Simulation summary

HfPt2 (space group I4/mmm, #139) | r²SCAN | volume: 17.1 Å3/atom
(113)-oriented CdCl2 surface (space group P4/nmm, #129) | r²SCAN+rVV10 | ionization potential (semilocal DFT): 8.39 eV | CBM depth below vacuum (semi-local functional): 6.01 eV
Ag3Cd2 (space group P-3m1) | r²SCAN | volume: 18.7 Å3/atom
ThSbTe (space group P4/nmm, #129) | r²SCAN+rVV10 | theoretical density: 8.93 g/cm^3 | atomization energy per atom: 5.11 eV atom⁻¹ | total density of states (TDOS) at EF: 0.414 per eV per atom
crystal of GaN with magnesium doping of 10^15 per cm³, thermally annealed at 850 °C following 900 °C growth at anion share 1 under hydrogen at 10^0 bar | VASP (PBEsol with hybrid band edges) (remark: hydrogen from H2 or its compound with the anion, whichever gives it the lower chemical potential) | acceptor ionization energy: 0.529 eV
LaRh6Ge4 (space group P-6m2, #187) | r²SCAN | total magnetic moment per atom: 0.00 Bohr magnetons per atom
(111)-oriented NiB surface (space group Cmcm, #63) | r²SCAN (remark: on (111), nearest to B and Ni) | r2SCAN H2(g) dissociative chemisorption barrier: 0.35 eV | transition-state energy ETS for dissociative adsorption of H2 (r²SCAN): 0.35 eV
AgTe3I (space group Pmna, #53) | r²SCAN+rVV10 | ΔEf: -0.12 eV atom⁻¹
CdUO4 (space group Cmmm) | r²SCAN | theoretical density: 8.05 g/cm^3 | decomposition energy ΔEd (compound minus competing phases): -56 meV/atom | atomization energy per atom: 5.64 eV atom⁻¹
zircon (ZrSiO4), (100) surface plane | band alignment in G0W0 (on r²SCAN's bands) | G0W0 ionization potential: 9.59 eV
Li-doped (10^15.8 cm⁻³) ZnTe alloyed with 20% MgTe and grown at 700 °C with an anion share of 1 | VASP (PBEsol with hybrid band edges) | log₁₀ of the hole density in cm⁻³: 16.09 | log10 of the compensating charge density in cm⁻³: 13.9 | supersaturation (μ − μ_sat): -0.952 eV
HfO2: monoclinic HfO2 with 1 O and 4 H added, in charge state +2, structure 77d4e1 | Our DFT code (PBEsol) | ΔE vs. initial structure: 0.10 eV
(105)-oriented YThN2 surface (space group I41/amd, #141) | r²SCAN | vacuum work function: 2.30 eV
MgGeS3 (space group Cc, #9) | HSE06 | calculated minimum direct band gap: 3.37 eV
CuI, doped with 10^17 cm⁻³ Na, grown at 350 °C with anion share 0.77 | VASP (PBEsol with hybrid band edges) | log₁₀ of the hole density in cm⁻³: 19.17 | acceptor ionization energy: 0.150 eV | log10 of the solubility limit in cm⁻³: 17.27 | supersaturation (μ − μ_sat): -0.0339 eV
U2ScTiSi2 (space group P4/nmm, #129) | r²SCAN | ΔEf: -0.50 eV atom⁻¹
NaTh4Co4 (space group Pmmn) | r²SCAN+rVV10 | theoretical density: 9.99 g/cm^3 | atomization energy per atom: 5.29 eV atom⁻¹ | total density of states (TDOS) at EF: 0.658 per eV per atom
Sm5Pd2Sb (space group I4/mcm, #140) | r²SCAN (remark: 4f moments left out) | total magnetic moment per atom: 0.00 Bohr magnetons per atom
K2ZrBr2Cl4 (space group P4/mnc, #128) | r²SCAN+rVV10 | total magnetic moment per atom: 0.00 Bohr magnetons per atom
NaLiScO2F (space group P3m1, #156) | r²SCAN | theoretical density: 3.27 g/cm^3 | atomization energy per atom: 5.32 eV atom⁻¹
PrFeSi2 (space group P21/m), (111) surface | r²SCAN | surface energy σ: 1.22 J/m²
Ca2H3Br (space group P-3m1, #164) | HSE06 | calculated minimum direct band gap: 2.84 eV
LiIrGa2 (space group Fm-3m), (110) surface | PBE | vacuum work function: 4.31 eV
Na3TcO5 (space group P4/nmm, #129) | r²SCAN+rVV10 | total magnetic moment per atom: 0.00 Bohr magnetons per atom